Al$_2$Ti$_2$Hf [No. 127] | r2SCAN | Drude plasma energy ħΩ_p 1.48 eV | rms Fermi velocity ⟨v_F²⟩^(1/2) 1.59 ×10⁵ m/s | bulk resistivity × electron mean free path 39.1 ×10⁻¹⁶ Ω m² | min. plasma freq. 1.21 eV | max. plasma freq. 1.92 eV | ρ × λ (best axis) 27.8 ×10⁻¹⁶ Ω m²
Pt$_5$Pd$_4$Ru [No. 123] | r2SCAN | Drude plasma energy ħΩ_p 5.33 eV | rms Fermi velocity ⟨v_F²⟩^(1/2) 3.28 ×10⁵ m/s | bulk resistivity × electron mean free path 6.74 ×10⁻¹⁶ Ω m² | min. plasma freq. 3.79 eV | max. plasma freq. 5.95 eV | ρ × λ (best axis) 5.32 ×10⁻¹⁶ Ω m²
GaRh$_4$ZrMg$_2$ [No. 123] | r2SCAN | Drude plasma energy ħΩ_p 4.00 eV | rms Fermi velocity ⟨v_F²⟩^(1/2) 6.25 ×10⁵ m/s | bulk resistivity × electron mean free path 21.6 ×10⁻¹⁶ Ω m² | min. plasma freq. 3.92 eV | max. plasma freq. 4.16 eV | ρ × λ (best axis) 19.6 ×10⁻¹⁶ Ω m²
In$_2$Rh$_4$MgY [No. 123] | r2SCAN | Drude plasma energy ħΩ_p 3.73 eV | rms Fermi velocity ⟨v_F²⟩^(1/2) 6.26 ×10⁵ m/s | bulk resistivity × electron mean free path 25.3 ×10⁻¹⁶ Ω m² | min. plasma freq. 3.69 eV | max. plasma freq. 3.80 eV | ρ × λ (best axis) 25.2 ×10⁻¹⁶ Ω m²
SnPt$_4$Sc$_5$ [No. 123] | r2SCAN | Drude plasma energy ħΩ_p 4.89 eV | rms Fermi velocity ⟨v_F²⟩^(1/2) 5.49 ×10⁵ m/s | bulk resistivity × electron mean free path 12.8 ×10⁻¹⁶ Ω m² | min. plasma freq. 2.41 eV | max. plasma freq. 5.74 eV | ρ × λ (best axis) 9.73 ×10⁻¹⁶ Ω m²
SnY$_4$Sb$_3$ [No. 221] | r²SCAN+rVV10 | Drude plasma energy ħΩ_p 3.17 eV | rms Fermi velocity ⟨v_F²⟩^(1/2) 6.41 ×10⁵ m/s | bulk resistivity × electron mean free path 31.9 ×10⁻¹⁶ Ω m²
Ta$_4$GeP [No. 124] | r2SCAN | Drude plasma energy ħΩ_p 3.20 eV | rms Fermi velocity ⟨v_F²⟩^(1/2) 3.34 ×10⁵ m/s | bulk resistivity × electron mean free path 20.4 ×10⁻¹⁶ Ω m² | min. plasma freq. 3.06 eV | max. plasma freq. 3.46 eV | ρ × λ (best axis) 18.6 ×10⁻¹⁶ Ω m²
Al$_3$Co$_2$Y [No. 74] | r2SCAN | Drude plasma energy ħΩ_p 4.16 eV | rms Fermi velocity ⟨v_F²⟩^(1/2) 4.68 ×10⁵ m/s | bulk resistivity × electron mean free path 15.7 ×10⁻¹⁶ Ω m² | min. plasma freq. 3.91 eV | max. plasma freq. 4.49 eV | ρ × λ (best axis) 12.9 ×10⁻¹⁶ Ω m²
Zr$_5$Hf$_3$N$_2$ [No. 72] | r2SCAN | Drude plasma energy ħΩ_p 3.19 eV | rms Fermi velocity ⟨v_F²⟩^(1/2) 2.97 ×10⁵ m/s | bulk resistivity × electron mean free path 15.2 ×10⁻¹⁶ Ω m² | min. plasma freq. 2.30 eV | max. plasma freq. 4.07 eV | ρ × λ (best axis) 9.75 ×10⁻¹⁶ Ω m²
In$_3$Pt$_2$Sc$_3$ [No. 189] | r2SCAN | Drude plasma energy ħΩ_p 4.23 eV | rms Fermi velocity ⟨v_F²⟩^(1/2) 5.07 ×10⁵ m/s | bulk resistivity × electron mean free path 15.1 ×10⁻¹⁶ Ω m² | min. plasma freq. 3.17 eV | max. plasma freq. 5.80 eV | ρ × λ (best axis) 8.68 ×10⁻¹⁶ Ω m²
Pt$_2$ScY [No. 123] | r2SCAN | Drude plasma energy ħΩ_p 6.62 eV | rms Fermi velocity ⟨v_F²⟩^(1/2) 7.92 ×10⁵ m/s | bulk resistivity × electron mean free path 9.08 ×10⁻¹⁶ Ω m² | min. plasma freq. 6.58 eV | max. plasma freq. 6.64 eV | ρ × λ (best axis) 9.05 ×10⁻¹⁶ Ω m²
GaRh$_2$Mg$_2$Sc$_5$ [No. 127] | r2SCAN | Drude plasma energy ħΩ_p 2.81 eV | rms Fermi velocity ⟨v_F²⟩^(1/2) 2.75 ×10⁵ m/s | bulk resistivity × electron mean free path 19.7 ×10⁻¹⁶ Ω m² | min. plasma freq. 2.47 eV | max. plasma freq. 3.38 eV | ρ × λ (best axis) 16.6 ×10⁻¹⁶ Ω m²
Ga$_3$Zn$_4$Sr$_2$Ge [No. 115] | r2SCAN | Drude plasma energy ħΩ_p 5.44 eV | rms Fermi velocity ⟨v_F²⟩^(1/2) 8.27 ×10⁵ m/s | bulk resistivity × electron mean free path 14.3 ×10⁻¹⁶ Ω m² | min. plasma freq. 4.06 eV | max. plasma freq. 6.01 eV | ρ × λ (best axis) 11.7 ×10⁻¹⁶ Ω m²
Fe$_2$Sc$_6$Si [No. 71] | r2SCAN | Drude plasma energy ħΩ_p 1.52 eV | rms Fermi velocity ⟨v_F²⟩^(1/2) 1.60 ×10⁵ m/s | bulk resistivity × electron mean free path 38.7 ×10⁻¹⁶ Ω m² | min. plasma freq. 1.15 eV | max. plasma freq. 1.75 eV | ρ × λ (best axis) 30.6 ×10⁻¹⁶ Ω m²
Al$_3$CoSc$_4$ [No. 123] | r2SCAN | Drude plasma energy ħΩ_p 3.28 eV | rms Fermi velocity ⟨v_F²⟩^(1/2) 4.55 ×10⁵ m/s | bulk resistivity × electron mean free path 22.9 ×10⁻¹⁶ Ω m² | min. plasma freq. 2.72 eV | max. plasma freq. 3.53 eV | ρ × λ (best axis) 20.2 ×10⁻¹⁶ Ω m²
Pt$_8$NiCo$_2$ [No. 12] | r2SCAN | Drude plasma energy ħΩ_p 3.86 eV | rms Fermi velocity ⟨v_F²⟩^(1/2) 2.98 ×10⁵ m/s | bulk resistivity × electron mean free path 11.8 ×10⁻¹⁶ Ω m² | min. plasma freq. 3.48 eV | max. plasma freq. 4.09 eV | ρ × λ (best axis) 10.2 ×10⁻¹⁶ Ω m²